Cu3Al [Immm]; DFT-r2SCAN; interband ε2 at 3 eV: 13; interband ε2 at 5 eV: 7.2
L21 AgAuZn2; DFT-r2SCAN; interband ε2 at 0.5 eV: 66; interband ε2 at 0.75 eV: 16; interband ε2 at 1 eV: 5.9; interband ε2 at 1.25 eV: 3.0; interband ε2 at 1.5 eV: 1.7; interband ε2 at 2 eV: 0.86
CeYSeS [R3m, rhombohedral]; DFT-r2SCAN; interband ε2 at 3 eV: 2.0; interband ε2 at 5 eV: 5.2
Sr2Au15Sn2 [R-3m, rhombohedral]; DFT-r2SCAN; interband ε2 at 3 eV: 9.5; interband ε2 at 5 eV: 5.0
Ca3Au9In2 [Immm]; DFT-r2SCAN; interband ε2 at 0.5 eV: 90; interband ε2 at 0.75 eV: 59; interband ε2 at 1 eV: 49; interband ε2 at 1.25 eV: 36; interband ε2 at 1.5 eV: 25; interband ε2 at 2 eV: 12
Heusler MgNi2In [Fm-3m, cubic]; DFT-r2SCAN; interband ε2 at 3 eV: 14; interband ε2 at 5 eV: 6.5
Fe2RhSi [P4mm]; DFT-r2SCAN; interband ε2 at 3 eV: 16; interband ε2 at 5 eV: 7.7
Ca2NiCuP2 [P-6m2, hexagonal]; DFT-r2SCAN; interband ε2 at 0.5 eV: 12; interband ε2 at 0.75 eV: 21; interband ε2 at 1 eV: 10; interband ε2 at 1.25 eV: 8.1; interband ε2 at 1.5 eV: 6.5; interband ε2 at 2 eV: 8.5
Ba3CaSn3 [Cmcm, orthorhombic]; DFT-r2SCAN; interband ε2 at 3 eV: 10; interband ε2 at 5 eV: 5.0
AgAu6Zn4 [I-42m]; DFT-r2SCAN; interband ε2 at 0.5 eV: 174; interband ε2 at 0.75 eV: 138; interband ε2 at 1 eV: 70; interband ε2 at 1.25 eV: 39; interband ε2 at 1.5 eV: 25; interband ε2 at 2 eV: 14
ScMg3Pd12 [P4/mmm, tetragonal]; DFT-r2SCAN; interband ε2 at 3 eV: 11; interband ε2 at 5 eV: 5.2
Ba4SrAl5Ge [P-6m2, hexagonal]; DFT-r2SCAN; interband ε2 at 3 eV: 14; interband ε2 at 5 eV: 4.3